{"formula": "orthorhombic SnIn3Ba2", "sg": "Pmm2, no. 25", "xc": "r2SCAN meta-GGA", "DOS(E_F) (with SOC) [per eV per atom]": 0.39}
{"formula": "monoclinic CrCeOS2", "sg": "C2/m, no. 12", "xc": "r2SCAN meta-GGA", "absorptive part of the interband relative permittivity at 3 eV": 5.1, "absorptive part of the interband relative permittivity at 5 eV": 6.9}
{"formula": "rhombohedral IrBiSr2O6", "sg": "R-3, no. 148", "xc": "r2SCAN shifted to the HSE06 gap", "theoretical offset of the absorption onset above the band gap [eV]": 0.09, "direct absorption onset at α = 10 μm⁻¹ [eV]": 1.36, "α at 589 nm (direct transitions only) [per μm]": 47, "η_max of an ideal 0.5 μm thick solar cell (direct transitions only) [%]": 30.8}
{"formula": "C10H13BrO4S", "sg": "P-1", "xc": "r2SCAN+rVV10", "average Bader volume per C atom [Å³]": 8.2, "average Bader volume per H atom [Å³]": 6.0, "average Bader volume per O atom [Å³]": 17.5, "average Bader volume per S atom [Å³]": 6.9, "average Bader volume per Br atom [Å³]": 34.6}
{"formula": "monoclinic SnCuPt3", "sg": "C2/c, no. 15", "xc": "r2SCAN meta-GGA", "enthalpy of formation [eV atom⁻¹]": -0.3}
{"formula": "trigonal InSrRbBr6", "sg": "P-31c, no. 163", "xc": "r2SCAN+rVV10", "enthalpy of formation [eV atom⁻¹]": -1.7}
{"formula": "triclinic C18H26Lu2N2O20", "sg": "P-1, no. 2", "xc": "r2SCAN+rVV10", "Lu NQCC (absolute value) [MHz]": 592, "highest ν_NQR(Lu) [MHz]": 124}
{"formula": "Ca2Pt4SnSi3", "sg": "P-4m2", "xc": "r2SCAN meta-GGA", "DOS(E_F) (with SOC) [per eV per atom]": 0.38}
{"formula": "tetragonal Ni9WSc2", "sg": "P4/mmm, no. 123", "xc": "r2SCAN meta-GGA", "Sc 3d PDOS at E_F (states/eV/Sc atom)": 0.031, "W 5d PDOS at E_F (states/eV/W atom)": 1.36, "Ni 3d PDOS at E_F (states/eV/Ni atom)": 0.22}
{"formula": "Na2Zn(SeO4)2·2H2O", "sg": "P-1", "xc": "r2SCAN meta-GGA", "effective mass m_n* for electrons 10° away from [011] [mₑ]": 0.50, "effective mass m_n* for electrons 18° away from [101] [mₑ]": 0.51, "effective mass m_n* for electrons 12° away from [110] [mₑ]": 0.53}
{"formula": "monoclinic Zn2NiSr2", "sg": "C2/m, no. 12", "xc": "r2SCAN meta-GGA", "L*": 82, "CIELAB a*": 0.00, "b*": 0.00, "metric chroma C*_ab": 0.00}
{"formula": "orthorhombic TaCu3Te2Se2", "sg": "Cmm2, no. 35", "xc": "r2SCAN+rVV10", "electron band mass [mₑ]": 1.00}
{"formula": "orthorhombic Ag5Mg5Sr2", "sg": "Pmmm, no. 47", "xc": "r2SCAN meta-GGA", "mean atomic volume [Å³ per atom]": 24}
{"formula": "NiAl3", "sg": "P42/n", "xc": "r2SCAN meta-GGA", "plasma energy [eV]": 4.08, "root mean square (RMS) electron velocity on the Fermi surface [×10⁵ m/s]": 5.06, "resistivity–mean free path product (ρλ) [×10⁻¹⁶ Ω m²]": 16.4, "lowest free-carrier plasma energy [eV]": 3.78, "maximum plasma frequency [eV]": 4.22, "best-axis ρλ [×10⁻¹⁶ Ω m²]": 15.4}
{"formula": "orthorhombic LaB2C", "sg": "Pbam, no. 55", "xc": "r2SCAN meta-GGA", "La 5d PDOS at E_F (states/eV/La atom)": 0.40, "La 4f PDOS at E_F (states/eV/La atom)": 0.071, "B 2p PDOS at E_F (states/eV/B atom)": 0.099, "C 2p PDOS at E_F (states/eV/C atom)": 0.083}
{"formula": "LiCa2Pt4Si3", "sg": "P-4m2", "xc": "r2SCAN meta-GGA", "Ca 3d PDOS at E_F (states/eV/Ca atom)": 0.38, "Pt 5d PDOS at E_F (states/eV/Pt atom)": 0.39, "Si 3p PDOS at E_F (states/eV/Si atom)": 0.62}